Within r2SCAN + SOC, free holes in TiSi2-type RuAl2 (remark: The undoped crystal's own electrons and holes change the coefficient by 10 μV/K or more up to 10¹⁸ per cm³ at 300 K, up to 10¹⁹ at 600 K and up to 10¹⁹ at 900 K, and the second set's often at heavier doping and lower temperature too. Those values hang on the gap, and on giving electrons and holes the same relaxation time. HSE06 gives these bands a gap of 0.58 eV) is found to have a thermopower at 600 K for a doping level of 1e+18 cm⁻³ of 116 uV/K, a thermopower at 600 K for a doping level of 1e+19 cm⁻³ of 146 uV/K and a thermopower at 600 K for a doping level of 1e+20 cm⁻³ of 75 uV/K.
beta-gallium(II) sulfide was studied in r2SCAN + SOC, where its undoped electrical conductivity over relaxation time at 900 K equals 8.8e-05 ×10¹⁸ per Ω m s.